First-principles data

DFT (r2SCAN) predicts that a (0001)-oriented surface of Li₆TeO₆ (lithium orthotellurate) (R3̄, no. 148) has a surface energy of 0.57 J/m². r²SCAN+rVV10 gives stannite-type HgCu₂GeS₄ a bulk modulus of 81 GPa.